DFT results

NiPdCoSi6 (Imm2, #44) by PBEsol => V/N 13.6 Å³ per atom
perovskite LuLaO3(100) slab, 12.0 Å film by PBE => electron affinity (EA) 2.13 eV
fcc Ru, N(i)^{×} center, 27-atom cell, from the pure elements by PBE (remark: doubtful: it includes the strain energy of another functional's geometry) => energy of formation 1.01 eV
WTaN2 (Pmm2, #25), V(N)^{×} center (next to 4 Ta and 2 W), 32-atom cell, from the pure elements by PBEsol => energy of formation 2.51 eV
Ga6AsN5 (P31m, #157), Si(Ga) center (site 2 of 3), 1 in 18 by MACE-MPA-0+D3(BJ) (machine-learned potential) => substitution energy E_sub -0.89 eV
RuBiO3 (R3c, #161), Sn(Bi) center, 1 in 6 by PBEsol (remark: doubtful) => DOS within ~0.4 eV of E_F 0.528 states/eV per atom
CaBAs (C2/m), (010) surface, 5.3 Å film by PBEsol (remark: doubtful: the cells may differ in a second way, such as a distortion that only some of them made, so their differences needn't come from the stated change) => surface energy σ 0.08 J m⁻²
TaSiC2 (P3m1, #156), Ga(Si) center, 1 in 9 by PBEsol => DOS within ~0.4 eV of E_F 0.402 states/eV per atom